First-principles data

Calculations on gaseous ZnH(CF3) (name: hydrido(trifluoromethyl)zinc) with binary-encounter-Bethe (BEB) theory on Hartree-Fock orbitals with an ωB97M-V threshold (remark: not checked against measurements) yield a total ionization cross section at an incident electron energy of 12 eV of 0.0809 Å², a total ionization cross section at an incident electron energy of 15 eV of 0.439 Å², a total ionization cross section at an incident electron energy of 20 eV of 1.26 Å², a total ionization cross section at an incident electron energy of 30 eV of 3.33 Å², a total ionization cross section at an incident electron energy of 50 eV of 5.72 Å² and a total ionization cross section at an incident electron energy of 70 eV of 6.75 Å².